| formula | system | functional | remark | result |
|---|---|---|---|---|
| SiMe4 adsorbed on α-cristobalite SiO2(101) with 4.9 single silanols per nm² | molecular adsorption, coverage 0.61 nm⁻² | r2SCAN+rVV10 | - | energy cost of deforming the surface to its adsorbed geometry 0.05 eV; adsorbate strain energy (distortion/interaction analysis) 0.01 eV; ΔE_int of the deformed adsorbate and slab -0.49 eV; E_ads,nl (nonlocal dispersion part of the adsorption energy) -0.26 eV |
| NF3 adsorbed on TiN(111) whose next N layer is made up entirely of O, with one H per three O, attached to O | molecular adsorption, coverage 1.08 nm⁻² | r2SCAN+rVV10 | an idealized termination; at best metastable, as a reacted form is lower in r2SCAN+rVV10 | energy cost of deforming the surface to its adsorbed geometry 0.00 eV; adsorbate strain energy (distortion/interaction analysis) 0.00 eV; ΔE_int of the deformed adsorbate and slab -0.26 eV; E_ads,nl (nonlocal dispersion part of the adsorption energy) -0.15 eV; adsorption ΔZPE 0.01 eV; highest harmonic wavenumber of the adsorbate 1041 1/cm |
| AlMeCl2 adsorbed on bare Si(100), with buckled dimers (p(2×2)) | molecular adsorption, coverage 0.85 nm⁻² | r2SCAN+rVV10 | at best metastable, as a reacted form is lower in r2SCAN+rVV10 | energy cost of deforming the surface to its adsorbed geometry 0.57 eV; adsorbate strain energy (distortion/interaction analysis) 1.62 eV; ΔE_int of the deformed adsorbate and slab -4.36 eV; E_ads,nl (nonlocal dispersion part of the adsorption energy) -0.30 eV |
| adsorbed Br2 on amorphous Al2O3 at an OH coverage of 7.2 groups per nm² | molecular adsorption, coverage 0.90 nm⁻² | r2SCAN+rVV10 | one small patch, and a learned potential made the glass; the surface is metastable, as it has a lower form; a bond of the surface opens | energy cost of deforming the surface to its adsorbed geometry 0.24 eV; adsorbate strain energy (distortion/interaction analysis) 0.13 eV; ΔE_int of the deformed adsorbate and slab -1.38 eV; E_ads,nl (nonlocal dispersion part of the adsorption energy) -0.27 eV; adsorption ΔZPE 0.02 eV; highest harmonic wavenumber of the adsorbate 233 1/cm |
| SiMe2(NMe2)2 adsorbed on hydroxylated monoclinic HfO2(-111), with 2.3 terminal OH, 2.3 bridging OH and 2.3 H2O per nm² | molecular adsorption, coverage 0.76 nm⁻² | r2SCAN+rVV10 | - | energy cost of deforming the surface to its adsorbed geometry 0.27 eV; adsorbate strain energy (distortion/interaction analysis) 0.12 eV; ΔE_int of the deformed adsorbate and slab -1.31 eV; E_ads,nl (nonlocal dispersion part of the adsorption energy) -0.60 eV |
| hydroxylated anatase TiO2(001) (4.7 terminal OH per nm²) with adsorbed Mo(CO)6 | molecular adsorption, coverage 0.78 nm⁻² | r2SCAN+rVV10 | the real surface's reconstruction is left out | energy cost of deforming the surface to its adsorbed geometry 0.01 eV; adsorbate strain energy (distortion/interaction analysis) 0.02 eV; ΔE_int of the deformed adsorbate and slab -0.61 eV; E_ads,nl (nonlocal dispersion part of the adsorption energy) -0.39 eV |